* Fe2Rh5Ge (Pbam), (031) surface: DFT (r2SCAN) surface energy 2.18 J/m^2
* AlCdSbTe (No. 160): hybrid DFT (HSE06) atomic volume 32.1 Å³/atom
* cobalt titanium sulfide (CoTi<sub>2</sub>S<sub>4</sub>) (No. 12): r2SCAN+DMFT at 600 K with a fixed double counting, paramagnetic E<sub>g</sub> (DMFT, paramagnetic) 0.0 eV, DMFT instantaneous local magnetic moment 1.709 Bohr magnetons, long-lived local magnetic moment (DMFT) 1.33 Bohr magnetons
* magnesium molybdenum oxide (Mg<sub>4</sub>Mo<sub>2</sub>O<sub>9</sub>) (No. 15): r2SCAN+U theoretical electronic band gap 1.45 eV
* cadmium manganese telluride (Cd<sub>2</sub>MnTe<sub>3</sub>) (No. 156): derived from the RPA on the spins' coupling (on r2SCAN+U's orbitals) RPA energy of the ferromagnetic state relative to the most stable antiparallel order 14 meV per magnetic atom
* ordered W<sub>0.25</sub>Mo<sub>0.75</sub>Se<sub>2</sub> (No. 187): hybrid DFT (HSE06) theoretical electronic band gap 1.38 eV
* thorium nickel silicide (ThNiSi) (No. 109): DFT (r2SCAN) shear modulus of elasticity 42 GPa, Young's modulus (Y) 113 GPa
* As<sub>2</sub>Te<sub>5</sub> (No. 43): r2SCAN+rVV10 E<sub>f</sub> 0.11 eV/atom